DFT results

Compound & Symmetry & System & Theory & Result & measured \\
\hline
Mg2Ge4S3Se3 & Cm & - & GW (G0W0 from r²SCAN) & theoretical bandgap energy 1.11 eV & - \\
Ti$_{2}$AlSi & P4/mmm & - & PBEsol & elastic Debye temperature θ$_{D}$ 597.2 K & - \\
Hf$_{2}$Ti$_{2}$Al$_{3}$ & P6/mmm & - & r²SCAN+rVV10 & average DOS within approximately ±0.4 eV of the Fermi level 0.534 states/eV per atom & - \\
ZrNb2ReS8 & P3m1 & - & r²SCAN+D3(BJ) & E$_{f}$ -1.15 eV/atom & - \\
AgCd$_{2}$InSe$_{4}$ & Cm & - & r²SCAN+D3(BJ)-ATM & volume per atom 28.1 Å³/atom & - \\
Hf$_{3}$SnS$_{8}$ & P2 & - & MACE-MPA-0 (machine-learned potential) & lowest zone-center optical phonon frequency (negative if imaginary) 41.98 cm^-1 & - \\
HfSiO$_{4}$ & P6$_{3}$mc & - & evGW0@r²SCAN & theoretical minimum direct energy gap 7.453 eV & - \\
W3Zn2CdGa6 & Fmmm & - & HSE06 & average DOS within approximately ±0.4 eV of the Fermi level 0.081 states/eV per atom & - \\
CuInS$_{2}$ & Pmn2$_{1}$ & - & PET-OMAD-S (machine-learned potential) & shear modulus (VRH average) 22.38 GPa; Young's modulus (Voigt–Reuss–Hill average) 60.47 GPa; Poisson's ratio (Voigt–Reuss–Hill average) 0.351; aggregate compressional wave velocity V$_{P}$ 4.496 km s⁻¹; S-wave velocity of the polycrystalline material 2.153 km s⁻¹; elastic Debye temperature θ$_{D}$ 261.9 K & CuInS2 (I-42d): Debye temperature 264 K (bulk) \\
TiRhAl$_{5}$ & P4/mmm & - & HSE06 & shear modulus (VRH average) 72.95 GPa; Young's modulus (Voigt–Reuss–Hill average) 183.2 GPa; C$_{11}$ 233.7 GPa; C$_{12}$ 58.47 GPa; C$_{13}$ 75.24 GPa; C$_{33}$ 239.0 GPa & - \\
K$_{2}$Na$_{2}$Cd$_{4}$BiAs$_{3}$ & I4mm & - & r2SCAN & volume per atom 27.5 Å³/atom & - \\
SrCoIn$_{2}$ & Cmcm & - & HSE06 & average DOS within approximately ±0.4 eV of the Fermi level 0.546 states/eV per atom; Γ-point frequency of the computational cell's topmost phonon branch 182.9 cm^-1 & - \\
Hf$_{3}$CN$_{2}$ & P$\bar{6}$2m & on the lattice of Nb3CN2 & r2SCAN & phonon-limited in-plane resistivity ρ$_{ab}$ at 300 K 69.60 μΩ-cm; phonon contribution to the c-axis resistivity at 300 K 40.21 μΩ-cm; λ$_{e}$-ph 1.210; mean free path of electrons at 300 K 1.778 nm & - \\
InGa2TeSe2 & P3m1 & +1.2% biaxial strain in the (0001) plane & r²SCAN+D3(BJ) & cell parameter a 4.001 Å; unit-cell parameter c 24.70 Å; ρ 5.235 g/cm^3; average nearest-neighbor distance ⟨d$_{NN}$⟩ 2.572 Å; distance from tellurium to the closest atom in its first coordination shell 2.642 Å; maximum distance from Te to its first-shell neighbors 2.645 Å & - \\
HfOsIrAl & F$\bar{4}$3m & - & RPA@r²SCAN & E$_{f}$ -0.85 eV/atom & - \\
AgAl$_{3}$ & Cmcm & - & EAM (force field) & volume per atom 16.7 Å³/atom & - \\